Cd₃HgTe₄ [P-43m, no. 215]
functional: DFT-PBEsol
theoretical density: 6.356 g cm⁻³
average nearest-neighbor distance ⟨dNN⟩: 2.811 angstrom
length of lattice vector a: 6.494 angstrom
average distance between Hg and its 4 nearest neighbours: 2.820 angstrom
average distance between Cd and its 4 nearest neighbours: 2.809 angstrom

MgCdTe2 [R3m], (11-20) surface, 6.9 Å film
functional: DFT-r2SCAN
valence band maximum below the vacuum level: 5.73 eV

BiSb₃Te₆ [Pm, no. 6], atomically thin sheet, layer count 2
functional: PBE+D3(BJ)
cleavage energy: 0.45 J m-2

CdSnSbBi [R3m, no. 160]
functional: PET-MAD-S 1.6 (machine-learned potential)
G_VRH: 13.01 GPa
Young's modulus E in the Hill approximation: 34.84 GPa
single-crystal elastic constant C11: 66.21 GPa
single-crystal elastic constant C12: 33.31 GPa
single-crystal elastic constant C13: 20.14 GPa
single-crystal elastic constant C33: 51.54 GPa

KLaTi₂O₆ [P4/mmm, no. 123], Hf substitutional on La, 1 out of 4
functional: DFT-PBEsol
calculated largest gap near EF: 1.950 eV
calculated energy gap between occupied and unoccupied states: 0.000 eV

ZrSiN₂O [Cm, no. 8]
functional: MACE-MPA-0 (machine-learned potential)
bulk modulus: 87 GPa

Mg2CdZnO4 [P3m1], (11-20) surface, 5.1 Å film
functional: MACE-MPA-0+D3(BJ) (machine-learned potential)
surface formation energy: 1.31 J m-2

Sn₃Hf₃S₆Te₄Se₂ [P3, no. 143]
functional: DFT-PBE
mean density of states in a window of roughly ±0.4 eV centred on EF: 0.183 states/eV per atom

Na2Li4MnCl8 [I4/mmm]
functional: DFT-HSE06
magnetization M: 0.33 μ_B/atom

Sb₂Se₂Te, neutral Se-on-Te antisite in a sheet, 35-atom simulation cell
functional: DFT-PBE
remark: doubtful
conduction band minimum below the vacuum level: 4.27 eV

Al₂H₃P₃O₉ [P6₃/m, no. 176], Cl substitutional on O (2-fold site), 1 out of 18
functional: DFT-PBE
energy of substitution: 4.52 eV

(010)-oriented NbW₂ surface [Fmmm, no. 69], film thickness 9.1 Å
functional: DFT (LDA)
remark: doubtful: it includes the strain energy of another functional's geometry
surface formation energy: 3.32 J m-2